Computed values

| crystal | case | method | result |
|---|---|---|---|
| exit-channel complex of the gas-phase BBr3 + AlCl3 → BBr2Cl + AlBrCl2 ligand exchange | S = 0 | ωB97X-D3(BJ) | entropy at 298 K and 1 bar relative to the separated reactants -143.8 J/(mol K); Br-Al distance (additional bond between the two reactants) 2.62 Å; Br-Al Mayer bond order (additional bond between the two reactants) 0.41; total Hirshfeld charge on the first reactant's atoms 0.07 e |
| pre-reactive complex for the protonolysis reaction WO2Cl2 + N2H4 → WO2(NH2NH)Cl + HCl in the gas phase | S = 0 | ωB97X-D3(BJ) | entropy at 298 K and 1 bar relative to the separated reactants -167.9 J/(mol K); total Hirshfeld charge on the first reactant's atoms -0.32 e |